Calculated properties

* tetragonal AgCd₂AlTe₄ in I4̄2m: HSE06 hybrid DFT heat of formation -0.55 eV atom⁻¹
* triclinic AgC₂S₂O₆F₆ in P1̄: HSE06 hybrid DFT calculated band-gap energy 2.18 eV